DFT results

compound  space group  case  theory  remark  maximum spin magnetic moment on a single atom [Bohr magnetons]
VAlO3  P21/m  (001) surface, 14.0 Å film  r2SCAN+D3(BJ)-ATM  not the ground state  1.687